| formula | space group | functional | onset of direct absorption at 1 per μm [eV] | theoretical onset above band gap [eV] | onset of direct absorption at 10 per μm [eV] | direct absorption at 589 nm [per μm] | efficiency of an ideal solar cell 0.5 μm thick by direct absorption [%] |
|---|---|---|---|---|---|---|---|
| Cl4 Co1 K1 Na1 | No. 11 | r2SCAN+U+rVV10 shifted to the HSE06 gap | 4.77 | 0.03 | 5.64 | 0.00 | 0.0 |